1. Ca2 La1 Pb3 Pd1 Pt2 (Amm2): PBEsol (remark: doubtful: the result may have an error that comes from the set-up or the analysis) mean distance from the Pb site to its first shell of neighbours 3.077 Å
2. Hg9 Mg2 Pb1 S6 Te6 (Cm): r2SCAN mean distance from the Pb site to its first shell of neighbours 2.905 Å
3. C1 Ge3 Pb2 (Cm): r2SCAN mean distance from the Pb site to its first shell of neighbours 2.377 Å
4. Pb5C3Ge2 (P3m1): r2SCAN (remark: doubtful: a label or description may not fit the structure that was computed) mean distance from the Pb site to its first shell of neighbours 2.384 Å
5. intermetallic InPbBi (Cm): PBEsol mean distance from the Pb site to its first shell of neighbours 3.229 Å
6. intermetallic La₅Pb₄ (C2/m): r2SCAN mean distance from the Pb site to its first shell of neighbours 3.236 Å